DFT results

compound, symmetry, system, functional, remark, result
Nd3SrN, Pm-3m, -, hybrid DFT (HSE06), -, calculated bandgap energy 0.0 eV
Rh10SnPb intermetallic, #12, -, DFT-PBEsol, doubtful: it relaxed to a cell whose proportions differ from the given one's by over 8%, V/N 15 Å³ per atom
Ba2Ga, I4/mmm, -, PET-MAD-S 1.6 (machine-learned potential), -, V/N 43 Å³ per atom
YNiAs, P63mc, on the lattice of YPdAs, DFT-PBEsol, -, D(E) averaged from about 0.2 eV below to about 0.2 eV above E_F 0.429 states/eV per atom
La4Ru4Si3Ge, #107, at 1 GPa, DFT-PBEsol, -, frequency of the lowest Γ-point optical mode (negative values denote imaginary frequencies) 85.59 1/cm
LiSb3O4Cl2, #38, +1% biaxial strain in the (100) plane, MACE-MPA-0 (machine-learned potential), -, frequency of the lowest Γ-point optical mode (negative values denote imaginary frequencies) 51.45 1/cm
Ba2PbSnSe3S, Pm, -, DFT-PBEsol, -, frequency of the lowest Γ-point optical mode (negative values denote imaginary frequencies) 33.63 1/cm
YCuInGa4 intermetallic, #123, -, MS1, -, calculated bandgap energy 0.0 eV
LaAg2SnGe (lanthanum silver tin germanide), #107, -, PET-OMat-S (machine-learned potential), -, elastic tensor component C44 37.28 GPa; Poisson's ratio (Voigt–Reuss–Hill average) 0.306; isotropic aggregate V_P 3.794 km/s; polycrystalline transverse sound velocity 2.006 km/s; elastic Debye temperature θ_D 234.2 K
CdSnSb2 (cadmium tin antimonide), #122, -, PET-OMAD-S (machine-learned potential), -, elastic tensor component C44 27.68 GPa; Poisson's ratio (Voigt–Reuss–Hill average) 0.296; isotropic aggregate V_P 3.563 km/s; polycrystalline transverse sound velocity 1.919 km/s; elastic Debye temperature θ_D 196.4 K
Ta6CSb, #148, -, DFT-PBEsol, -, V/N 17 Å³ per atom
W2AuPd3 intermetallic, #25, -, DFT (r2SCAN), -, frequency of the lowest Γ-point optical mode (negative values denote imaginary frequencies) 69.88 1/cm
MoRh intermetallic, #123, -, PET-OMAD-S (machine-learned potential), -, max. Γ phonon freq. (computed cell) 228.1 1/cm
Lu3HfPd4 intermetallic, #8, +0.8% uniaxial strain along [001], DFT-PBEsol, -, D(E) averaged from about 0.2 eV below to about 0.2 eV above E_F 0.572 states/eV per atom; strain energy per atom 0.419 meV/atom; uniaxial stress σ (positive in tension) 0.744 GPa
FrK3Cl4, Cmmm, -, hybrid DFT (HSE06), without LO-TO splitting, highest-frequency Γ mode without LO–TO splitting 157 1/cm
Sc4HfTiCo6 intermetallic, #139, -, DFT (r2SCAN), doubtful, total magnetic moment per atom 0.2 Bohr magnetons per atom